PBEsol run on calcium phosphide Ca2P [R-3m, #166], (11-20) surface, 14.6 Å thick film (remark: doubtful: it includes the strain energy of another functional's geometry) finished: E_surf = 0.69 J m-2
MACE-MPA-0 (machine-learned potential) run on tantalum vanadium carbide Ta2VC3 [Immm, #71], (001) surface, 18.6 Å thick film finished: E_surf = 2.72 J m-2
PET-OMat-S (machine-learned potential) run on intermetallic FeGa [Pm-3m, #221], (110) surface, 8.1 Å thick film finished: E_surf = 0.93 J m-2
revPBE run on fcc Ir [Fm-3m], (110) surface, 5.5 Å film (remark: doubtful: it includes the strain energy of another functional's geometry) finished: E_surf = 2.74 J m-2
PBEsol run on ordered Mg0.25Zn0.75S0.5Se0.5 [P3m1, #156], (11-20) surface, 3.9 Å thick film finished: E_surf = 0.35 J m-2
PBEsol run on niobium iridium silicide NbIrSi [Pnma, #62], (001) surface, 3.6 Å thick film finished: E_surf = 2.80 J m-2
LDA run on thallium hexachlorostannate [Fm-3m, #225], (111) surface, 11.9 Å thick film finished: E_surf = 0.14 J m-2
LDA run on intermetallic Zr2Ir [I4/mcm, #140], (101) surface, 6.4 Å thick film (remark: doubtful: it includes the strain energy of another functional's geometry) finished: E_surf = 2.28 J m-2
WC run on rocksalt cadmium oxide, (110) surface, 8.3 Å thick film (remark: doubtful: it includes the strain energy of another functional's geometry) finished: E_surf = 1.36 J m-2 [expt.: CdO (Fm-3m): mean surface energy 0.5 J/m² (rough surface enthalpy from heat of dissolution of powder, heat of solution calorimetry)]
rSCAN run on ordered Ba0.75Sr0.25 [Fm-3m, #225], (110) surface, 6.8 Å thick film (remark: doubtful: it includes the strain energy of another functional's geometry) finished: E_surf = 0.33 J m-2
PBE run on orthorhombic TiNiSi, (010) surface, 5.5 Å thick film finished: E_surf = 2.51 J m-2
PBE run on rhodium nickel arsenide RhNiAs [P4/nmm, #129], (100) surface, 5.3 Å thick film (remark: doubtful: it includes the strain energy of another functional's geometry) finished: E_surf = 1.44 J m-2
PBEsol run on cupric oxide [P4_2/mmc, #131], (101) surface, 15.1 Å thick film finished: E_surf = 0.74 J m-2
PBE run on CuSeS [Pca2_1, #29], (100) surface, 9.0 Å thick film finished: E_surf = 0.18 J m-2
AM05 run on strontium nitride fluoride [R-3m, #166], (11-20) surface, 7.6 Å thick film (remark: doubtful: it includes the strain energy of another functional's geometry) finished: E_surf = 1.04 J m-2
rev-vdW-DF2 run on ordered Ga0.75Al0.25N [P3m1, #156], (11-20) surface, 4.7 Å thick film (remark: doubtful: it includes the strain energy of another functional's geometry) finished: E_surf = 2.16 J m-2
EAM (force field) run on β-cobalt aluminide, (110) surface, 9.9 Å thick film finished: E_surf = 2.84 J m-2
r2SCAN run on InGaAsBi [R3m, #160], (11-20) surface, 13.2 Å thick film finished: E_surf = 0.46 J m-2
PET-OMat-S (machine-learned potential) run on titanium molybdenum nitride TiMoN2 [P-3m1, #164], (10-10) surface, 7.4 Å thick film finished: E_surf = 1.68 J m-2
PBEsol run on intermetallic Nb2W3 [C2/m, #12], (110) surface, 12.8 Å thick film finished: E_surf = 3.42 J m-2
r2SCAN+rVV10 run on tantalum pentoxide [Cmmm, #65], (010) surface, 19.5 Å thick film (remark: doubtful: it includes the strain energy of another functional's geometry) finished: E_surf = 0.96 J m-2
TPSS run on Cd3SSe2 [Immm, #71], (001) surface, 17.7 Å thick film (remark: doubtful: it includes the strain energy of another functional's geometry) finished: E_surf = 0.47 J m-2
PBEsol run on Pd3Zn [P63/mmc], (0001) surface, 6.8 Å film (remark: doubtful: it includes the strain energy of another functional's geometry) finished: E_surf = 1.55 J m-2
MACE-MPA-0 (machine-learned potential) run on wurtzite ZnO [P63mc], (10-10) surface, 5.7 Å film finished: E_surf = 0.81 J m-2